DFT results

A nearest-neighbor Li$_{\mathrm{Al}}$–Ti$_{\mathrm{Al}}$ pair in AlN (aluminium nitride) (charge -2, spin 1/2, about Cs symmetry, nucleus: Al with 4 N at 1.86 to 1.92 Å, 3.26 Å from the atom with the most spin, mean of 2 alike) was studied in DD-PBE0 on HSE06 geometries (remark: the isotropic part lacks core polarization), where its isotropic hyperfine parameter a for ²⁷Al equals 10.7 MHz and its axial part b of the aluminum-27 hyperfine interaction (A∥ = A$_{iso}$ + 2b) equals 0.91 MHz.